Task: estimate the PBEsol result for monoclinic ScCu2InO4 in C2/m.
Answer: calculated density 5.521 g/cm^3, average nearest-neighbor distance 1.901 angstrom, a 11.59 angstrom, lattice parameter b 3.257 angstrom, lattice parameter c 5.670 angstrom and cell angle beta (conventional cell) 99.57 degrees

Q: What does rev-vdW-DF2 give for trigonal Sn2STe3 in P3m1?
A: The calculated density is 6.024 g/cm^3, the average nearest-neighbor distance is 2.920 angstrom, the a is 4.029 angstrom, the lattice parameter c is 12.79 angstrom and the avg. NN distance at the Sn site (6 neighbors) is 3.058 angstrom.